F at the Al Σ3 (111)[1-10] symmetric tilt GB (fcc), most energetically favourable interstice, solute density of one atom per 0.83 nm² by r2SCAN (remark: this method missed its lab check) => segregation energy from its most stable form, off the lattice sites beside an empty Al site, in bulk Al (negative if bound) 0.30 eV